Q: What does PBEsol ΔSCF on r2SCAN+rVV10 geometries give for a surface Rh atom (bonded to 9 Rh, and to Ru of the adsorbate; level with the adsorbate-free surface's top heavy atom; one of 3 alike) beside reacted RuCp2 (split into C5H5Ru (on Rh) and C5H5 (on Rh)) on bare Rh(111) surface (coverage = 1.01/nm2) (remark: its lab check passed, but had no case like this; other products may be lower)?
A: The Rh 3d5/2 core-level binding energy (CLBE, Fermi-level reference, aligned to one measured peak) is 307.04 eV and the Rh 3d5/2 CLS relative to the substrate component is -0.17 eV.